Computed values

SeZn (F-43m, No. 216), Co substituting for Zn at an intrinsic stacking fault (ISF) on (111), charge 0 by HSE06 on r2SCAN geometries (remark: not checked against measurements) -> ΔE_seg (site adjacent to the fault plane, nearest position, negative = segregation favored) 0.012 eV, E_seg at the most stable site near the fault, negative for binding 0.001 eV